{"formula": "orthorhombic NaKCs2OI2", "sg": "Immm", "xc": "HSE", "remark": "doubtful: it includes the strain energy of another functional's geometry", "enthalpy of mixing ΔH_mix from the I4/mmm end members Cs2K2OI2 and Cs2Na2OI2 [meV/atom]": -4.709}